Computed values

Compound; Symmetry; System; Functional; Remark; Result; expt.
calcium zinc vanadium oxide CaZnV2O6; P-1; -; r²SCAN; -; "Curie temperature 58 K; magnetic transition temperature from mean-field theory (MFT) 177 K; θ_CW 177 K; magnon band width 175 meV; quadratic spin-wave dispersion coefficient 64 meV Å²; exchange stiffness 0.38 pJ/m"; -
trirutile magnesium bismuthate; -; hole-type charge carriers; HSE06 + SOC; -; Seebeck coefficient at 300 K and a carrier concentration of 1e+21 cm⁻³ 57 μV/K; -
Pd-Au-Zn compound Pd2AuZn4; I4/mmm; 197Au Mössbauer parameters; r²SCAN; -; "quadrupole splitting ΔE_Q of Au 1.69 mm/s; EFG V_zz (Au) 16.0 ×10²¹ V/m²; Au-site field-gradient asymmetry parameter 0.00"; -
BaAgTeF; P4/nmm; -; r2SCAN + SOC; -; n_i(900 K) 2.8e+14 cm^-3; -
Mg2Au2In; P4/mbm; -; r²SCAN; -; "EFG V_zz (Au) -10.2 ×10²¹ V/m²; Au-site field-gradient asymmetry parameter 0.82"; -
rhombohedral bismuth selenide; -; -; HSEsol; -; theoretical minimum direct band gap 0.77 eV; band gap = 0.3 eV (rhombohedral, single crystal)
potassium uranium gold antimonide KUAu2Sb2; P-3m1; -; r2SCAN+rVV10; -; "EFG V_zz (Au) 32.4 ×10²¹ V/m²; Au-site field-gradient asymmetry parameter 0.00"; -
P4mm BaTiO3(100) on I4mm BaSrTi2O6(110) [perovskite (100)]; -; -; r2SCAN+rVV10 with HSE06 band edges; -; "VBO (film relative to the substrate) 0.01 eV; CBO (film relative to the substrate) -0.01 eV"; -
silver gold fluoride AgAuF2; R-3m; 197Au Mössbauer parameters; r²SCAN; -; "quadrupole splitting ΔE_Q of Au -0.98 mm/s; EFG V_zz (Au) -9.24 ×10²¹ V/m²; Au-site field-gradient asymmetry parameter 0.00"; -
Ca-Rh-Pt compound Ca2RhPt2; Immm; -; r²SCAN; -; "EFG V_zz (Pt) -17.8 ×10²¹ V/m²; Pt-site field-gradient asymmetry parameter 0.86"; -
Ca-Sc-Ta-Ir compound CaScTaIr2; I-4m2; -; r²SCAN; -; "EFG V_zz (Ir) -28.4 ×10²¹ V/m²; Ir-site field-gradient asymmetry parameter 0.29; magnitude of C_Q(Ir) 560 MHz; highest NQR transition frequency for Ir 284 MHz"; -
C14H10Au2CuN6; P21/c; -; r2SCAN+rVV10; -; "magnitude of C_Q(Au) 1234 MHz; highest NQR transition frequency for Au 617 MHz"; -
ytterbium silver gold silicide YbAgAuSi2; I-4m2; 197Au Mössbauer parameters; r²SCAN; -; "quadrupole splitting ΔE_Q of Au -0.77 mm/s; EFG V_zz (Au) -7.28 ×10²¹ V/m²; Au-site field-gradient asymmetry parameter 0.00"; -
magnesium cobalt manganese oxide MgCoMn3O8; Cm; -; r2SCAN+U shifted to the HSE06 gap; -; "n (λ = 589 nm, E at 53° to c) 2.69; refractive index n along [010] at λ = 589 nm 2.71; 589 nm refractive index along an indicatrix axis inclined at 15° to a 2.79"; -
rhombohedral BaTiO3(11-20)/CdO(100) interface; -; -; r2SCAN+rVV10; -; interface dipole potential 1.00 eV; -
MnIO2; R-3m; -; r²SCAN; -; "T_N 241 K; magnetic transition temperature from mean-field theory (MFT) 308 K; θ_CW 233 K; magnon band width 47 meV"; -
Ti-Au-Zn compound Ti5AuZn4; Pmmm; -; r²SCAN; -; "Ti 3d projected DOS at the Fermi level (states/eV per Ti atom) 0.79; Au 5d projected DOS at the Fermi level (states/eV per Au atom) 0.11; Zn 3d projected DOS at the Fermi level (states/eV per Zn atom) 0.014"; -
La-Ir-In compound LaIr4In; F-43m; -; r²SCAN; -; "EFG V_zz (Ir) -19.7 ×10²¹ V/m²; Ir-site field-gradient asymmetry parameter 0.00; magnitude of C_Q(Ir) 389 MHz; highest NQR transition frequency for Ir 195 MHz"; -
Sc-Mn-Co compound Sc2Mn2Co15; R-3m; -; r2SCAN + SOC; -; "Sc orbital moment for magnetization along the c axis -0.019 μB; Mn orbital moment for magnetization along the c axis 0.017 μB; orbital moment per Sc atom (M ∥ a) -0.020 μB; orbital moment per Mn atom (M ∥ a) 0.011 μB"; -
Rb3Mn2F7; I4/mmm; -; r2SCAN + SOC; -; "Mn orbital moment for magnetization along the c axis 0.002 μB; Mn orbital moment for magnetization along [1 −1 0] 0.002 μB"; -
tetragonal InKRb2F6; -; hole-type charge carriers; HSE06 + SOC; The holes are so heavy that they may hop rather than move in bands, which the calculation assumes; "Seebeck coefficient at 900 K and a carrier concentration of 1e+18 cm⁻³ 880 μV/K; Seebeck coefficient at 900 K and a carrier concentration of 1e+19 cm⁻³ 681 μV/K; Seebeck coefficient at 900 K and a carrier concentration of 1e+20 cm⁻³ 482 μV/K; Seebeck coefficient at 900 K and a carrier concentration of 1e+21 cm⁻³ 282 μV/K"; -
NbO2 (niobium dioxide); P21/c; -; r²SCAN; -; "occupied Nb 4d band center relative to the Fermi level -4.79 eV; occupied O 2p band center relative to the Fermi level -5.29 eV"; -
ScHf5Fe4; P4/mmm; -; r2SCAN + SOC; -; "MAE/V 1.40 MJ/m³; E_MAE 0.50 meV per magnetic atom; magnetic anisotropy field H_K 16 T; hardness parameter κ 5.88; upper bound on (BH)_max 10 kJ/m³"; -
Ca-Pt-Bi compound Ca4PtBi; C2/c; -; r²SCAN; -; "EFG V_zz (Pt) -7.08 ×10²¹ V/m²; Pt-site field-gradient asymmetry parameter 0.84"; -